DFT results

Formula, Space group, System, Functional, Remark, Substitution energy [eV]
Ni2AuSn4, R-3m, "Ag substituting for Ni, 1 in 8", SevenNet-0 (machine-learned potential), -, 0.82
KLaO2, P63/mmc, "Au substituting for K, 1 in 8", DFT-HSE06, doubtful: it includes the strain energy of another functional's geometry, 2.62